Task: estimate the EAM (force field) result for CoNi5 in P4/mmm.
Answer: average volume per atom 11 A^3/atom

Task: estimate the PET-OMat-S (machine-learned potential) result for a neutral Rh-on-V antisite in V2Rh9Al in P4/mmm (48-atom cell, from the pure elements).
Answer: formation energy E_f 1.8 eV

Task: estimate the DFT (PBEsol) result for In2BP2As in Cm.
Answer: average volume per atom 21 A^3/atom

Task: estimate the rVV10 result for SnZnSeTe in P6_3mc.
Answer: lowest ω_opt(Γ) (< 0 if imaginary) 13.52 cm^-1